1. cubic Nb2HfO7 (#205), under 6 GPa pressure: DFT-PBEsol (remark: without LO-TO splitting) maximum zone-center phonon frequency (no LO-TO splitting) 979 cm-1